Compound, Method, Result
"NV⁻ in 3C-SiC with back Sn at (+0.5, +0.5, 0)% strain", "Our DFT code (PBE, 216 sites)", axial zero-field splitting (ZFS) constant D 913.1 MHz; Fermi contact hyperfine coupling a of ¹³C at C1 71.5 MHz; anisotropic hyperfine constant b of ¹³C at C1 22.2 MHz
"VV⁰ in 3C-SiC with back Sn at (+1.5, −2, −0.5)% strain", VASP (PBE), axial zero-field splitting (ZFS) constant D 1576 MHz; E 109 MHz